Simulation summary

AgAu₄ in C2/m, monoclinic, (110) facet, 10.3 Å thin film by HSE => vacuum work function 4.70 eV
Ga₅Ti₂ in P4/mbm, tetragonal, (100) facet, 18.1 Å thin film by GGA-PBEsol => vacuum work function 3.90 eV
HfZrAuAg in P4mm, (110) surface, 9.8 Å film by GGA-PBEsol => vacuum work function 4.29 eV
Zr2W2C3 in R-3m, (11-20) surface, 6.3 Å film by HSE => vacuum work function 3.31 eV
AlAg₂Ti, (110)-oriented film, thickness: approx. 8 Å by WC => vacuum work function 4.26 eV
RhTiBaP₂ in I4̄m2, tetragonal, (100) facet, 3.9 Å thin film by r²SCAN => vacuum work function 3.67 eV
Zn₂Ca₃Sr in P4/mmm, tetragonal, (101) facet, 14.3 Å thin film by HSE => vacuum work function 2.98 eV
La₂Sb in P4/nmm, tetragonal, (101) facet, 12.3 Å thin film by r²SCAN => vacuum work function 2.54 eV